Crystal & Space group & System & Theory & Electron affinity [eV] \\
\hline
GaAl$_2$N$_3$ & - & thin film exposing the (010) face, ~14 Å slab cut parallel to the {110} planes of the cubic parent structure & DFT (PBE) & 3.3 \\
Mo$_2$S$_3$Se & P2$_1$/m, monoclinic & 2D form, N = 2 layers & r2SCAN+D3(BJ) & 4.0 \\
(100) Li$_2$Sr$_2$CTe surface & Pmn2$_1$, orthorhombic & 4.1 Å thick & DFT (PBEsol) & 2.2 \\
(110) zircon-type ScPO$_4$ surface & - & 4.7 Å thick & DFT (PBEsol) & 3.6 \\